Computed values

[B3LYP-D4/C-PCM] the aqueous cleavage of the Ge-O bond of GeH3-OH by HF, 3 further explicit waters, etchant at 1 mol/L, associative path (remark: this method missed its lab check): increase in Gibbs energy at 25 °C across the pair of points setting the barrier in ωB97M-V = 61.5 kJ mol⁻¹
[B3LYP-D4/C-PCM] aqueous-phase rupture of the Ga–O linkage in Ga(OH)2(H2O)-OGa(OH)2(H2O), a cluster mimicking Ga2O3, by a pair of HF molecules, reactants plus 3 explicit H2O, preformed etchant complex conc. 1 M, incoming group attaches to the metal first (remark: this method missed its lab check; the metal has fewer neighbors than in many solids, so may react far more easily than its film; the metal may hold too few waters; ωB97M-V's barriers on metals are below measured ones; forms with a further bridge, which can be much lower, were left out): increase in Gibbs energy at 25 °C across the pair of points setting the barrier in ωB97M-V = 44.1 kJ mol⁻¹